Simulation summary

compound, system, functional, remark, result
"B–Ti pair (neutral atoms, isolated)", "CM-frame energies, classical scattering off the repulsive wall of the lowest electronic state found", scalar-relativistic LDA, not checked against measurements, elastic momentum-transfer cross section Qm at 100 eV 1.80 Å²; elastic momentum-transfer cross section Qm at 300 eV 1.01 Å²; elastic momentum-transfer cross section Qm at 1000 eV 0.416 Å²; elastic momentum-transfer cross section Qm at 3000 eV 0.162 Å²
"Ga–Au pair (neutral atoms, isolated)", "CM-frame energies, classical scattering off the repulsive wall of the lowest electronic state found", scalar-relativistic MP2, not checked against measurements, elastic momentum-transfer cross section Qm at 100 eV 4.70 Å²; elastic momentum-transfer cross section Qm at 300 eV 3.07 Å²
"Ar–K pair (neutral atoms, isolated)", "CM-frame energies, classical scattering off the repulsive wall of the lowest electronic state found", scalar-relativistic LDA, not checked against measurements, elastic momentum-transfer cross section Qm at 100 eV 3.70 Å²; elastic momentum-transfer cross section Qm at 300 eV 2.05 Å²; elastic momentum-transfer cross section Qm at 1000 eV 0.911 Å²; elastic momentum-transfer cross section Qm at 3000 eV 0.393 Å²
an isolated pair of neutral Si and Se atoms, "lowest electronic state found, classical scattering by the repulsive part of the potential, by centre-of-mass energy", scalar-relativistic ωB97M-V, not checked against measurements, elastic momentum-transfer cross section Qm at 100 eV 3.44 Å²; elastic momentum-transfer cross section Qm at 300 eV 1.97 Å²; elastic momentum-transfer cross section Qm at 1000 eV 0.991 Å²; elastic momentum-transfer cross section Qm at 3000 eV 0.458 Å²
"Nb–In pair (neutral atoms, isolated)", "CM-frame energies, classical scattering off the repulsive wall of the lowest electronic state found", scalar-relativistic r²SCAN, not checked against measurements, elastic momentum-transfer cross section Qm at 100 eV 5.25 Å²; elastic momentum-transfer cross section Qm at 300 eV 3.27 Å²; elastic momentum-transfer cross section Qm at 1000 eV 1.84 Å²; elastic momentum-transfer cross section Qm at 3000 eV 0.995 Å²
"Br–Au pair (neutral atoms, isolated)", "CM-frame energies, classical scattering off the repulsive wall of the lowest electronic state found", scalar-relativistic MP2, not checked against measurements, elastic momentum-transfer cross section Qm at 100 eV 4.90 Å²; elastic momentum-transfer cross section Qm at 300 eV 3.25 Å²
"P–Xe pair (neutral atoms, isolated)", "CM-frame energies, classical scattering off the repulsive wall of the lowest electronic state found", scalar-relativistic PBE0, not checked against measurements, elastic momentum-transfer cross section Qm at 100 eV 4.71 Å²; elastic momentum-transfer cross section Qm at 300 eV 2.71 Å²; elastic momentum-transfer cross section Qm at 1000 eV 1.34 Å²; elastic momentum-transfer cross section Qm at 3000 eV 0.631 Å²
an isolated pair of neutral C and S atoms, "lowest electronic state found, classical scattering by the repulsive part of the potential, by centre-of-mass energy", scalar-relativistic CCSD(T), not checked against measurements; the basis may hold a barely bound electron too tightly, elastic momentum-transfer cross section Qm at 3000 eV 0.153 Å²